Na2TcO3 [C2/m] was studied in r2SCAN meta-GGA, where its density equals 4.70 g/cm³, its E_hull (compound itself excluded from the hull) equals -80 meV/atom and its E_coh per atom equals 4.64 eV/atom. CaLa2MnO6 [P21/c] was studied in GGA-PBE, where its net spin moment equals 0.0 μ_B/atom. BaCuScS3 [Cmcm] was studied in r2SCAN meta-GGA, where its density equals 4.43 g/cm³, its E_hull (compound itself excluded from the hull) equals -76 meV/atom and its E_coh per atom equals 5.03 eV/atom. Within G0W0@HSE06, Mg2CoH5 [I4mm] (start: HSE06) is found to have a lowest direct HSE06+G0W0 bandgap of 2.87 eV and a minimum direct gap minus fundamental gap (G0W0 on HSE06) of 1.39 eV. AlCrO3 [R-3] was studied in r2SCAN meta-GGA, where its atomic volume equals 9 Å^3/atom. CsFe2O3Cl [R3m] was studied in GGA-PBE, where its net spin moment equals 0.0 μ_B/atom. Within GGA-PBE, HfRhBi [F-43m] is found to have a formation enthalpy of -0.6 eV/atom. Within GW (G0W0@r2SCAN), SrZrO3 [P4/mbm] is found to have a calculated energy band gap of 5.4 eV. TiVP2 [Pnnm] was studied in r2SCAN meta-GGA, where its density equals 4.41 g/cm³, its E_hull (compound itself excluded from the hull) equals 45 meV/atom, its E_coh per atom equals 5.10 eV/atom and its DOS at the Fermi level equals 0.51 per eV per atom. LaMnGe2 [Cmcm] was studied in r2SCAN meta-GGA, where its net spin moment equals 0.0 μ_B/atom. Within r2SCANh, ZnGaBS4 [I-4] is found to have a calculated minimum vertical gap between the valence and conduction bands of 3.83 eV, a density of 3.48 g/cm³ and an E_hull (compound itself excluded from the hull) of 12 meV/atom. Within r2SCAN+rVV10, Cs2SrI2Cl2 [I4/mmm] is found to have a density of 3.73 g/cm³, an E_hull (compound itself excluded from the hull) of 22 meV/atom and an E_coh per atom of 3.55 eV/atom. Within GGA-PBE, Zr2O3 [P-4m2] is found to have a calculated energy band gap of 0.0 eV. Sr2ScPaO6 [P21/c] was studied in GGA-PBE, where its net spin moment equals 0.0 μ_B/atom. NpAu2 [P6/mmm] was studied in r2SCAN meta-GGA, where its density equals 15.52 g/cm³, its E_hull (compound itself excluded from the hull) equals -96 meV/atom, its E_coh per atom equals 4.39 eV/atom and its DOS at the Fermi level equals 0.73 per eV per atom. Rb2CuFeO4 [I-4] was studied in GGA-PBE, where its density equals 4.36 g/cm³, its E_hull (compound itself excluded from the hull) equals 39 meV/atom, its E_coh per atom equals 4.02 eV/atom and its DOS at the Fermi level equals 0.35 per eV per atom.